First-principles data

formula, space group, system, theory, remark, result
theta-aluminum oxide, -, "V_O-Ga_Al pair, charge -1, spin 1/2, on the Al site with 4 O at a mean 1.77 Å and the O site with 3 Al at a mean 1.79 Å, about C1 symmetry, nucleus: Al with 5 O at 1.89 to 2.05 Å, with the most spin", r2SCAN on HSE06 geometries, -, atomic spin population (Voronoi partitioning) 0.286 electrons
cubic yttria, "Ia-3, #206", "Hf_Y-F_O pair, charge -2, spin 1, on the Y site with 6 O at a mean 2.28 Å, about C1 symmetry, nucleus: Hf with 5 O at 2.09 to 2.24 Å, part of the defect, 3.72 Å from the atom with the most spin", DD-PBE0 on HSE06 geometries, -, atomic spin population (Voronoi partitioning) 0.136 electrons
ordered Hf0.5Zr0.5O2, "Pc, #7", "Y_Hf-La_Hf pair, polar orthorhombic phase, Hf and Zr in alternate (001) planes, charge -1, spin 1/2, about C1 symmetry, nucleus: Hf with 7 O at 2.05 to 2.19 Å, 3.12 Å from the atom with the most spin", r2SCAN on HSE06 geometries, this charge is never the stable one, atomic spin population (Voronoi partitioning) -0.006 electrons
monoclinic hafnia, "P21/c, #14", "Nb_Hf-Mg_Hf pair, charge 0, spin 1/2, about C1 symmetry, nucleus: Nb with 7 O at 1.84 to 2.31 Å, part of the defect, 4.24 Å from the atom with the most spin", PBEsol on HSE06 geometries, this charge is never the stable one, atomic spin population (Voronoi partitioning) -0.001 electrons
rutile titanium dioxide, -, "point defect Ag_Ti, charge -2, spin 1/2, about C2h symmetry, nucleus: O with 2 Ti at 1.81 to 1.85 Å and 1 Ag at 2.30 Å, 2.3 Å from the atom with the most spin, mean of 2 alike", r2SCAN on HSE06 geometries, -, atomic spin population (Voronoi partitioning) 0.025 electrons
c-silicon, -, "Zn_Si-Pt_Si pair, charge -1, spin 1/2, about Cs symmetry, nucleus: Si with 1 Pt at 2.34 Å and 3 Si at 2.35 to 2.36 Å, 2.34 Å from the atom with the most spin", PBEsol on HSE06 geometries, sensitive to the k-mesh, atomic spin population (Voronoi partitioning) 0.078 electrons
4H-silicon carbide, "P63mc, #186", "Mg_Si-B_Si pair, 4H polytype, charge -2, spin 1/2, on the quasi-cubic site of Si and the quasi-cubic site of Si, about C1 symmetry, nucleus: Si with 4 C at 1.87 to 1.90 Å, 4.36 Å from the atom with the most spin", DD-PBE0 on HSE06 geometries, -, atomic spin population (Voronoi partitioning) 0.013 electrons
zinc-blende gallium phosphide, -, "V_Ga-Si_Ga pair, charge +1, spin 3/2, about Cs symmetry, nucleus: Si with 4 P at 2.26 to 2.29 Å, part of the defect, 5.97 Å from the atom with the most spin", PBEsol on HSE06 geometries, the ground state is unsure; not a gapped ground state in this method, atomic spin population (Voronoi partitioning) 0.018 electrons
m-zirconium dioxide, -, "point defect Rh_Zr, charge 0, spin 1/2, about C1 symmetry, nucleus: Zr with 7 O at 2.07 to 2.27 Å, 3.61 Å from the atom with the most spin", HSE06, -, atomic spin population (Voronoi partitioning) 0.002 electrons; atomic s spin population ρs (PAW sphere) 0.001 electrons; p-orbital spin population in the atom's PAW sphere 0.001 electrons; integrated d spin density inside the atomic PAW sphere 0.001 electrons
cubic diamond (carbon), -, "point defect Ni_C, charge +1, spin 1/2, about C2v symmetry, nucleus: C with 3 C at 1.47 to 1.52 Å and 1 Ni at 1.75 Å, 1.75 Å from the atom with the most spin, mean of 2 alike", r2SCAN on HSE06 geometries, -, atomic spin population (Voronoi partitioning) 0.219 electrons